Calculated properties

formula; symmetry; method; net spin moment [Bohr magnetons per atom]
Hf2MnCo3; P63/mmc; DFT-r2SCAN; 0.83
CuTi2Te4; Fd-3m; r2SCAN+rVV10; 0.15